DFT results

Crystal & Space group & System & Theory & Result \\
\hline
Ni1 P2 Rb2 & Cmcm, #63 & temperature: 300, doping: 20 & a relaxation time of 10 fs in r²SCAN with spin-orbit coupling & maximum n-type power factor at 300 K (τ = 10 fs) 18.1 μW/(cm K²); p-type power factor maximised over carrier concentration at 300 K for a 10 fs scattering time 17.5 μW/(cm K²) \\
B2 Co5 Hf2 Ni1 & P4/mbm, #127 & - & r2SCAN meta-GGA & average volume per atom 11 Å3/atom \\
EuYAl2O6 & Pmc21 & - & DFT (PBE) & largest site-resolved magnetic moment 5.99 μB; net magnetization 0.66 T; absolute spin polarisation at the Fermi level 100 %; energy by which FM order is favored over the best competing order 1 meV per magnetic atom \\
Li1 Nd1 Sb2 & P4/nmm, #129 & - & r²SCAN+rVV10 & E$_f$ -1.0 eV per atom \\
Al1 O6 Re1 Ru1 & P4$_2$nm, #102 & - & r2SCAN meta-GGA & ρ$_{calc}$ 7.61 g/cm3; decomposition energy ΔE$_d$ (compound minus competing phases) 26 meV/atom; cohesion energy 5.81 eV per atom \\
P1 S1 U1 & I4/mmm, #139 & - & r²SCAN+rVV10 & G-modulus 60 GPa; Young's modulus 149 GPa \\
Pd3 Y4 & I-43d, #220 & - & r2SCAN meta-GGA & average volume per atom 24 Å3/atom \\
Cs5Co2O7 & Fmmm & - & r²SCAN+U & ρ$_{calc}$ 4.15 g/cm3 \\